{"compound": "In2S3", "space_group": "I41md", "system": "Se substituting for S (2-fold site), 1 in 18", "method": "r2SCAN meta-GGA", "lattice constant a [Å]": 7.307, "lattice constant c [Å]": 11.55, "mean distance from the doped site to its 2 nearest neighbours [Å]": 2.525, "change in volume per atom [%]": 0.226}
{"compound": "ordered Mg0.5Zn0.5Se(010) surface", "space_group": "Pmc21, no. 26", "system": "film 21.3 angstroms in thickness", "method": "WC", "remark": "doubtful: it includes the strain energy of another functional's geometry", "surface energy [J/m2]": 0.48}
{"compound": "Co4NiVS8", "space_group": "R3m", "system": "neutral V-on-Co antisite (4-fold site), 28-atom cell", "method": "BEEF-vdW", "density of states within about 0.4 eV of the Fermi level [states/eV per atom]": 0.413, "spin polarisation near the Fermi level [%]": 9.31, "net spin moment of the cell [μB]": 3.687, "largest spin moment on one atom [μB]": 1.660}
{"compound": "RbSrCl3", "space_group": "P4/mbm, no. 127", "method": "HSE06 hybrid DFT", "bulk modulus [GPa]": 21}